DFT results

DFT (PBE) run on CaGa2As2 (R-3m), -2% uniaxial strain along [11-20] finished: strain energy = 2.995 meV atom⁻¹, uniaxial stress (+ tensile, − compressive) = -1.948 GPa